r²SCAN+rVV10 shifted to the HSE06 gap gives CsLiSbCl6 (P312) a computed offset of the absorption onset above the band gap of 0.09 eV, a direct absorption onset at α = 10 μm⁻¹ of 3.16 eV, a direct-transition absorption coefficient α(589 nm) of 0.00 per μm and a limiting efficiency of a 0.5-micrometre-thick solar cell based on the direct absorption spectrum of 3.8 %.